DFT results

monoclinic RbPb2IO6 (P21/c) was studied in r2SCAN, where its electron effective mass equals 1.10 electron masses. tetragonal ErTi2Ga4 (I4/mmm) was studied in r2SCAN, where its colour CIELAB (L*) equals 76, its colour CIELAB (a*) equals 1, its colour CIELAB (b*) equals 2 and its colour CIELAB (C*) equals 2. tetragonal FePdPt2 (P4/mmm) was studied in r2SCAN, where its mean Bader charge (Fe) equals 0.87 e, its mean Bader charge (Pd) equals 0.07 e and its mean Bader charge (Pt) equals -0.47 e. Cr2FeAl (F-43m) was studied in r2SCAN, where its site moments (Fe) equals 0.74 μB. Within r2SCAN, KBS2O8 (P4/ncc) is found to have a volume of 12.6 Å³ per atom. orthorhombic Rb2AgTaS4 (Fddd) was studied in r2SCAN+rVV10, where its gap slope with pressure equals -11.0 meV/GPa, its calculated gap slope with log volume equals 0.21 eV, its calculated least direct gap slope with log volume equals 0.23 eV and its hydrostatic bulk modulus equals 19.3 GPa. cubic Mg3Ni2Al (Fd-3m) was studied in r2SCAN, where its interband ε2 (0.5 eV) equals 58, its interband ε2 (0.75 eV) equals 26, its interband ε2 (1 eV) equals 23, its interband ε2 (1.25 eV) equals 26, its interband ε2 (1.5 eV) equals 28 and its interband ε2 (2 eV) equals 28. LiPu(HF2)2F2 (P21/c) was studied in r2SCAN, where its volume equals 11.6 Å³ per atom. Within r2SCAN+U, cubic Sr2NiRuO6 (Fm-3m) is found to have a calculated whole band gap of the insulating spin of 1.37 eV. triclinic RbPuGeSe4 (P-1) was studied in r2SCAN+rVV10, where its energy above hull equals 0.0 meV/atom, its cohesive energy equals 4.00 eV/atom, its density equals 5.73 g/cm³ and its formation energy with spin-orbit coupling equals -1.207 eV/atom. Cu9Zn2Ga (P4/mmm) was studied in r2SCAN, where its states at the Fermi level equals 0.27 per eV per atom. C11H10BrF3N2O3S (P-1) was studied in r2SCAN+rVV10, where its electron effective mass equals 6.60 electron masses. orthorhombic La3Pt5Zn6 (Pmmn) was studied in r2SCAN, where its nearest neighbours (Pt–Zn) equals 2.59 Å and its nearest neighbours (La–Pt) equals 3.05 Å. Within r2SCAN, TlPdTc2O8 (P-1) is found to have a formation energy of -1.28 eV per atom. monoclinic Mg2Pd4Al3 (C2/m) was studied in r2SCAN, where its mean Bader basin volume (Mg) equals 5.4 Å³, its mean Bader basin volume (Pd) equals 25.2 Å³ and its mean Bader basin volume (Al) equals 9.3 Å³. tetragonal LaY2Mg5 (I4/mmm) was studied in r2SCAN, where its volume equals 27.2 Å³ per atom. Within r2SCAN, hexagonal RaMnS3 (P63/mmc) is found to have a magnetic moment of 0.00 μB per atom. Within r2SCAN, trigonal AgScS2 (P3m1) is found to have a hole mass (in the ab plane) of 0.59 m_e and a hole mass (along c) of 0.79 m_e. Ag2WS4 (P-42m) was studied in r2SCAN+rVV10, where its shear modulus equals 10.3 GPa, its Young's modulus equals 26.4 GPa, its Poisson ratio equals 0.28, its density equals 4.83 g/cm³, its hydrostatic bulk modulus equals 17.6 GPa and its universal anisotropy index equals 4.4. Within r2SCAN+rVV10, hexagonal Ba2AgAuSb2 (P-6m2) is found to have a formation energy of -0.99 eV per atom. Y4CSeS2 (P2/m) was studied in r2SCAN, where its unscreened plasma energy of free electrons equals 3.48 eV, its least unscreened plasma energy over polarisations equals 2.97 eV, its lowest plasmon equals 17.13 eV, its sunlight absorbed by an opaque piece equals 59 %, its daylight through a 10 nm film equals 63 % and its width of hyperbolic range equals 0.00 eV. Within HSE06, monoclinic TlBa2LaSe4 (P2/m) is found to have a calculated least direct gap of 1.80 eV, a calculated band gap with spin-orbit coupling of 1.13 eV and a calculated least direct gap with spin-orbit coupling of 1.78 eV. RbUSe2 (P63/mmc) was studied in r2SCAN+rVV10, where its volume equals 31.7 Å³ per atom. Within r2SCAN, Ca2RhPd3Sb4 (P-4m2) is found to have a states at the Fermi level per eV per atom of its element (Ca 3d) of 0.37, a states at the Fermi level per eV per atom of its element (Rh 4d) of 1.06, a states at the Fermi level per eV per atom of its element (Pd 4d) of 0.28, a states at the Fermi level per eV per atom of its element (Sb 5s) of 0.064 and a states at the Fermi level per eV per atom of its element (Sb 5p) of 0.50. orthorhombic TaV3W4 (Pmmm) was studied in r2SCAN, where its bulk modulus equals 256 GPa. La6Co2Cu (Immm) was studied in r2SCAN, where its mean Bader charge (La) equals 0.73 e, its mean Bader charge (Co) equals -1.45 e and its mean Bader charge (Cu) equals -1.49 e. rhombohedral Ca4PdAg2 (R-3m) was studied in r2SCAN, where its unscreened plasma energy of free electrons equals 3.65 eV, its least unscreened plasma energy over polarisations equals 3.46 eV, its lowest plasmon equals 9.81 eV, its plasmonic quality −ε1/ε2 at 633 nm equals 1.1, its sunlight absorbed by an opaque piece equals 30 % and its daylight through a 10 nm film equals 49 %. MnSbS2Cl (C2/m) was studied in r2SCAN, where its volume equals 22.6 Å³ per atom. Within r2SCAN, orthorhombic LaRh3Sb (Cmcm) is found to have a volume of 19.2 Å³ per atom. Within r2SCAN+U+rVV10 shifted to the HSE06 gap, LiFe2I2Br6 (P-1) is found to have a refractive index at 589 nm (at 52° from a) of 2.13, a refractive index at 589 nm (at 38° from c) of 2.41 and a refractive index at 589 nm (at 45° from b) of 2.75. Within HSE06, triclinic V4O5F7 (P1) is found to have a calculated least direct gap of 2.84 eV. Within r2SCAN+U shifted to the HSE06 gap, tetragonal BaCrF4 (I4/mcm) is found to have a refractive index at 589 nm (across c) of 1.53 and a refractive index at 589 nm (along c) of 1.52.